DFT results

HSE06 hybrid DFT gives the tetragonal RuPd2NiGe2(001) surface [#137] (19.1 Å film) a calculated band gap of 0.00 eV. DFT (PBEsol) predicts that a neutral Pd-site vacancy (VPd) (site 1 of 5) in tetragonal Pd12Sn3Bi [#123] (32-atom cell) has a density of states within about 0.4 eV of the Fermi level of 0.324 states/eV per atom. HSE06 hybrid DFT gives the monoclinic Cd3Zn2Te5(010) surface [#8] (6.7 Å film) a surface energy of 0.26 J/m2. HSE06 hybrid DFT predicts that a neutral Se-on-Pd antisite defect (SePd) (next to 4 Se and 2 Te) in monoclinic Pd2TeSe3 [#7] (24-atom cell) has a density of states within about 0.4 eV of the Fermi level of 0.415 states/eV per atom. BLYP predicts that orthorhombic Cs3H2F [#71] has a formation energy of -1.25 eV/atom. HSE06 hybrid DFT predicts that the tetragonal Ta6CrRu(100) surface [#139] (11.2 Å film) (remark: doubtful: it includes the strain energy of another functional's geometry) has a surface energy of 3.03 J/m2. HSE06 hybrid DFT gives the (100) surface of VSiSb [P4/nmm] (7.0 Å film) a net magnetic moment of 0.34 μB/atom. SevenNet-0 (machine-learned potential) predicts that tetragonal Ca6Sc2Cu5Au3 [#107] has a volume of 21.7 Å³/atom. TPSS gives monoclinic In2AlAs2Sb [#8] (remark: doubtful: the gap is so narrow that the bands may be inverted) a hole mass (harmonic mean over directions) of 0.055 m_e. HSE06 hybrid DFT gives orthorhombic Li8O2Br3Cl [#38] a volume of 14.6 Å³/atom. r2SCAN meta-GGA predicts that monoclinic Hf3S2SeTe3 [#8] has a density of states within about 0.4 eV of the Fermi level of 0.134 states/eV per atom. MACE-MPA-0 (machine-learned potential) gives tetragonal Mg4Au5Al [#123] a lowest optical phonon at the zone centre (negative if imaginary) of 32.65 cm⁻¹. DFT (PBEsol) gives the (11-20) surface of Na2ThF6 [P-31m] (11.3 Å film) a surface energy of 0.46 J/m2. r²SCAN+SOC predicts that a N-on-C substitution (NC) (site 2 of 8) in monoclinic WSi7C8 [#6] (1 in 16) (remark: doubtful: it includes the strain energy of another functional's geometry) has a substitution energy of -0.34 eV. PET-OMat-S (machine-learned potential) gives tetragonal SrPtGa3 [#107] an elastic constant C44 of 27.98 GPa, a Poisson's ratio (Hill average) of 0.332, a longitudinal speed of sound in a polycrystal of 3.602 km/s, a transverse speed of sound in a polycrystal of 1.808 km/s and an elastic Debye temperature of 218.3 K. r2SCAN meta-GGA predicts that the monoclinic Ca3Ni2Sn4(010) surface [#12] (4.6 Å film) has a density of states within about 0.2 eV of the Fermi level of 0.666 states/eV per atom. BEEF-vdW gives a Si-on-Al substitution (SiAl) in cubic WCrFeAl [#216] (1 in 8) (remark: doubtful: it includes the strain energy of another functional's geometry) a substitution energy of -0.22 eV. HISS gives the tetragonal CuAl5(101) surface [#123] (13.6 Å film) a work function of 4.02 eV. HSE06 hybrid DFT gives orthorhombic Sn2GeSiO8 [#44] a calculated band gap of 3.79 eV. r2SCAN meta-GGA gives tetragonal Be2GeSiAs4 [#82] a bulk modulus of 81 GPa. PET-OMat-S+D3(BJ) (machine-learned potential) gives a free-standing 2D crystal of monoclinic Mo2S3Te [#10] (2 layers) a cleavage energy of 0.59 J/m2. BEEF-vdW predicts that the orthorhombic Y6PdCu5(010) surface [#65] (14.6 Å film) has a density of states within about 0.2 eV of the Fermi level of 0.801 states/eV per atom. DFT (PBEsol) predicts that the orthorhombic SrAg2In5(100) surface [#71] (11.0 Å film) has a surface energy of 0.67 J/m2. HSEsol predicts that the orthorhombic ZrCoGe(001) surface [#62] (10.7 Å film) has a calculated band gap of 0.00 eV.